Computed values

We ran DFT-PBEsol on AgNiPdSn [Amm2] and found that its mean density of states in a window of roughly ±0.2 eV centred on E_F is 0.469 states/eV per atom.

We ran DFT-PBEsol on InAuSb2 [P3m1] and found that its mean density of states in a window of roughly ±0.2 eV centred on E_F is 0.535 states/eV per atom and its average Fermi velocity is 6.478 10⁵ m/s.

We ran AM05 on TaNi3Cu3Ga [Pmmm] (under 4 GPa pressure) and found that its mean density of states in a window of roughly ±0.2 eV centred on E_F is 0.917 states/eV per atom.

When SnReSSe3 [P3m1] (-3% biaxial strain in the (0001) plane) is calculated with LAK, the mean density of states in a window of roughly ±0.2 eV centred on E_F is 0.597 states/eV per atom.

When TaPtS4 [P2/m] is calculated with optB88-vdW, the mean density of states in a window of roughly ±0.2 eV centred on E_F is 0.568 states/eV per atom.

We ran DFT-PBE on Ni2AlAs [Pmc21] and found that its mean density of states in a window of roughly ±0.2 eV centred on E_F is 0.379 states/eV per atom.

When TiNbAl2 [Pmmm] (cell parameters taken from TiWAl2) is calculated with DFT-PBEsol, the mean density of states in a window of roughly ±0.2 eV centred on E_F is 0.671 states/eV per atom and the average Fermi velocity is 3.843 10⁵ m/s.

We ran optB88-vdW on Ti2PbC MAX phase and found that its mean density of states in a window of roughly ±0.2 eV centred on E_F is 0.542 states/eV per atom.

When RuZr2N3 [P-3m1] is calculated with LAK, the mean density of states in a window of roughly ±0.2 eV centred on E_F is 0.329 states/eV per atom.

We ran DFT-r2SCAN on TiWRu2 [P4/mmm] and found that its mean density of states in a window of roughly ±0.2 eV centred on E_F is 0.669 states/eV per atom and its average Fermi velocity is 4.652 10⁵ m/s.

When hcp Ta is calculated with WC, the mean density of states in a window of roughly ±0.2 eV centred on E_F is 1.257 states/eV per atom.

We ran PW91 on RbTl2Bi [Fm-3m] (ε_biax = +1.6% in the (001) plane) and found that its mean density of states in a window of roughly ±0.2 eV centred on E_F is 0.179 states/eV per atom and its average Fermi velocity is 5.533 10⁵ m/s.

We ran DFT-PBE on cubic perovskite SrNbO3 [Pm-3m] (-3% axial strain in the [001] direction) and found that its mean density of states in a window of roughly ±0.2 eV centred on E_F is 0.228 states/eV per atom.

When Zr2CrB2 [P4/mbm] (ε_biax = +2% in the (001) plane) is calculated with DFT-PBE (remark: not the ground state), the mean density of states in a window of roughly ±0.2 eV centred on E_F is 0.701 states/eV per atom, the spin polarization P close to the Fermi level is -48.40 %, the largest single-site spin moment (m_max) is 1.093 μ_B, the elastic strain energy is 11.42 meV atom⁻¹ and the mean biaxial stress (tension positive) is 6.782 GPa.

We ran DFT (LDA) on B2 NiGa [Pm-3m] (-3% biaxial strain in the (110) plane) and found that its mean density of states in a window of roughly ±0.2 eV centred on E_F is 0.394 states/eV per atom, its average Fermi velocity is 7.653 10⁵ m/s, its elastic strain energy is 22.84 meV atom⁻¹ and its mean biaxial stress (tension positive) is -11.24 GPa.

When LiAg2H6 [P321] (+3% biaxial strain in (10-10), no Poisson relaxation) is calculated with DFT-PBEsol, the mean density of states in a window of roughly ±0.2 eV centred on E_F is 0.113 states/eV per atom, the elastic strain energy is 4.250 meV atom⁻¹ and the mean biaxial stress (tension positive) is 2.811 GPa.

We ran DFT (LDA) on PdNiSi4 [R-3m] and found that its mean density of states in a window of roughly ±0.2 eV centred on E_F is 0.337 states/eV per atom.

When CoNiGeSi [Pm] (+4.5% [001]/[010] shear strain) is calculated with DFT-PBE, the mean density of states in a window of roughly ±0.2 eV centred on E_F is 0.382 states/eV per atom.

We ran DFT-r2SCAN on a nanosheet of TaWSe4 (+1.2% uniaxial strain along the shortest lattice vector) and found that its mean density of states in a window of roughly ±0.2 eV centred on E_F is 0.456 states/eV per atom.

When TiSi [Cmmm] (-1.5% biaxial strain in the (001) plane) is calculated with DFT-PBEsol, the mean density of states in a window of roughly ±0.2 eV centred on E_F is 0.519 states/eV per atom, the elastic strain energy is 4.601 meV atom⁻¹ and the mean biaxial stress (tension positive) is -3.591 GPa.

We ran rev-vdW-DF2 on TaNbO2S2 [Cm] (+2.4% biaxial strain in (100), no Poisson relaxation) and found that its mean density of states in a window of roughly ±0.2 eV centred on E_F is 0.429 states/eV per atom.

When ZrNbO4 [P-4m2] (+1.5% biaxial strain in (001), no Poisson relaxation) is calculated with revTPSS (remark: doubtful: the average over energy may be far from the value at the Fermi level itself, and can even change the other way), the mean density of states in a window of roughly ±0.2 eV centred on E_F is 0.635 states/eV per atom.

When TiYAl2O6 [P-3m1] (+4.5% [1-100]/[0001] shear strain) is calculated with WC (remark: doubtful: the average over energy may be far from the value at the Fermi level itself, and can even change the other way), the mean density of states in a window of roughly ±0.2 eV centred on E_F is 0.278 states/eV per atom.

We ran DFT-PBEsol on Mn3Ag2Cu5 [P4/mmm] and found that its mean density of states in a window of roughly ±0.2 eV centred on E_F is 0.596 states/eV per atom, its spin polarization P close to the Fermi level is -53.70 % and its largest single-site spin moment (m_max) is 3.326 μ_B.

We ran DFT (LDA) on CuIn [R-3m] and found that its mean density of states in a window of roughly ±0.2 eV centred on E_F is 0.398 states/eV per atom.

We ran vdW-DF-cx on Ti3GeO4 [Imm2] and found that its mean density of states in a window of roughly ±0.2 eV centred on E_F is 0.448 states/eV per atom.

When TiReS4 [P-6m2] (under 4 GPa pressure) is calculated with r2SCAN+rVV10, the mean density of states in a window of roughly ±0.2 eV centred on E_F is 0.713 states/eV per atom.

When BaSrRu2O6 [P4/mmm] (ε_biax = -4.5% in the (001) plane) is calculated with DFT-PBE, the mean density of states in a window of roughly ±0.2 eV centred on E_F is 0.702 states/eV per atom, the elastic strain energy is 49.82 meV atom⁻¹ and the mean biaxial stress (tension positive) is -12.44 GPa.

When AgCuHg [Imma] is calculated with DFT (LDA), the mean density of states in a window of roughly ±0.2 eV centred on E_F is 0.303 states/eV per atom.

We ran DFT-PBEsol on Ru2Rh [P-3m1] and found that its mean density of states in a window of roughly ±0.2 eV centred on E_F is 0.977 states/eV per atom, its direction-averaged Drude plasma frequency is 7.622 eV, its Drude plasma frequency for light polarized in the basal plane is 7.962 eV, its unscreened plasma frequency along c is 6.890 eV, its orientationally averaged ρλ figure of merit is 5.020 10⁻¹⁶ Ω m² and its bulk resistivity × MFP, basal plane is 4.581 10⁻¹⁶ Ω m².

When a nanosheet of Fe2STe (uniaxial strain of +2.4% in the sheet plane, transverse to the shortest primitive vector) is calculated with DFT-PBEsol, the mean density of states in a window of roughly ±0.2 eV centred on E_F is 0.702 states/eV per atom.

When AlB2-type TiB2 is calculated with DFT-PBEsol, the mean density of states in a window of roughly ±0.2 eV centred on E_F is 0.135 states/eV per atom.